[rev-vdW-DF2] the reaction SiBr3N(CH3)2* → SiBr2N(CH3)2* + Br* on Sc/Si-terminated ScSi(010) (axes c < a < b) (remark: this method missed its lab check; it probably has a faster way to split; no saddle, as the path falls straight to the products; a reactant or product has no intact minimum; further bonds break past the saddle): apparent barrier along the proposed path, referenced to the gas-phase reactant = -1.42 eV
[optB88-vdW//rev-vdW-DF2] the reaction SiBr2I2* → SiBr2I* + I* on Si-terminated TiSi(210) (axes b < c < a) (remark: the same calculation in rev-vdW-DF2 missed its lab check; it probably has a faster way to split; no saddle, as the path falls straight to the products; further bonds break past the saddle): apparent barrier along the proposed path, referenced to the gas-phase reactant = -2.26 eV
[RPBE//rev-vdW-DF2] reaction Sc(Me-amd)Cp2* → Sc(cyclo[CCHCHCHCH])(Me-amd)(Cp)* + H* on Al/Sc-terminated Al3Sc(111) precovered with 10.3 Sc per nm², 2.03 nm² cell, Me-amd: N,N'-dimethylacetamidinate (remark: the barrier may be far too high, as the path may not begin at the reactant's lowest pose; the surface itself rearranges; the program warned about an electronic state; the barrier may be far too high, as the top wasn't joined to the reactant; no saddle, as the path falls straight to the products): apparent barrier along the proposed path, referenced to the gas-phase reactant = -0.08 eV
[optB88-vdW//rev-vdW-DF2] MoF5(a) → MoF4(a) + F(a) on Si-terminated t-MoSi2(112) predosed to a coverage of 19.4 Mo atoms/nm², in-plane cell area 1.24 nm² (remark: the same calculation in rev-vdW-DF2 missed its lab check on clean surfaces' barriers; the surface itself rearranges; the barrier may be far too high, as the top wasn't joined to the reactant; no saddle, as the path falls straight to the products; further bonds break past the saddle): apparent barrier along the proposed path, referenced to the gas-phase reactant = -5.65 eV
[r2SCAN+rVV10//rev-vdW-DF2] SiH3CH3(ads) → SiH2CH3(ads) + H(ads) on NbSi2(10-12) (Si termination, Nb precoverage 16.9 nm⁻²), in-plane cell area 1.53 nm² (remark: the same calculation in rev-vdW-DF2 missed its lab check on clean surfaces' barriers; the surface itself rearranges; the layer rearranges into a lower form than its reference; the layer is metastable; no saddle, as the path falls straight to the products): apparent barrier along the proposed path, referenced to the gas-phase reactant = -2.40 eV